Simulation summary

CuAuAl2Te4 [I-4]; r2SCAN+rVV10; pressure derivative of the band gap: 96.4 meV/GPa; theoretical band gap volume deformation potential: -5.67 eV; theoretical direct band gap deformation potential ∂Eg,dir/∂ln V: -5.67 eV; hydrostatic bulk modulus: 58.8 GPa